Simulation summary

| Crystal | System | Functional | Remark | ¹⁷O quadrupolar coupling constant C_Q [MHz] |
|---|---|---|---|---|
| InGaZnO4 (amorphous, low density, 5.53 g/cm³) | O atom (bonded to 3 In and 1 Zn; 3.11 Å from the defect) at interstitial H (charge -1; as a hydroxyl; nearest metals In at 2.5 Å, In at 2.7 Å, Ga at 2.9 Å, In at 3.0 Å and Ga at 3.0 Å) | LAK on r²SCAN geometries | such values missed their lab check; a learned potential made the glass; it may ionize in a larger cell; metals trap two of the electrons, and in HSE06 such forms are almost never as stable as charge +1 | 2.08 |